Crystal; System; Theory; Remark; Quadrupole coupling C_Q of ⁷¹Ga [MHz]
amorphous InGaZnO4; Ga atom (bonded to 4 O at 1.81 to 1.91 Å), defect-free, quenched sample 8; r2SCAN with semicore states; "such values missed their lab check; a learned potential made the glass"; -21.8